DFT results

Compound, Symmetry, Case, Theory, Result
MoZrN2, "P-6m2, no. 187", +1.5% biaxial strain in the (0001) plane, MACE-MPA-0 (machine-learned potential), total energy per atom referenced to zero strain 7.680 meV per atom; average in-plane stress (σxx + σyy)/2 (tensile > 0) 7.080 GPa
RuZrN2, "R-3m, no. 166", -3% uniaxial strain along [11-20], DFT-PBEsol, total energy per atom referenced to zero strain 14.48 meV per atom; uniaxial tensile stress (negative in compression) -14.72 GPa
CaMg2PBi, "P3m1, no. 156", +3.6% biaxial strain in the (11-20) plane, DFT-PBEsol, total energy per atom referenced to zero strain 16.09 meV per atom; average in-plane stress (σxx + σyy)/2 (tensile > 0) 2.733 GPa
Nb8As3P5, "Cm, no. 8", +3% biaxial strain in the (001) plane, DFT-PBEsol, total energy per atom referenced to zero strain 26.02 meV per atom; average in-plane stress (σxx + σyy)/2 (tensile > 0) 8.426 GPa